DFT results

pristine Mo(110) against a methylated amorphous SiO2 model of SiOCH bearing 2.8 Si-CH3 and 1.4 OH groups per nm², initial uptake of MoCl5 after the inhibitor pyridine (100 Pa; a layer with a one-molecule gap in each cell wherever it stays), precursor at 10 Pa / transition-state theory on optB88-vdW//r²SCAN+rVV10 (no better than guessing on published processes) (remark: r2SCAN+rVV10 missed its lab check on sticking probabilities; first steps on ideal surfaces, not a film's selectivity; one patch of a glass that a learned potential made; the limits are for a further step that takes 1 s or no time; the slab may have a lower form; this approach missed its lab check on selectivity; uptake on Mo(110) may be too high) / minimum log10 ratio of the uptake rate on Mo(110) to that on SiOCH at 550 °C: 0.6 / orders of magnitude by which uptake on Mo(110) is faster than on SiOCH at 550 °C, upper limit: 3.2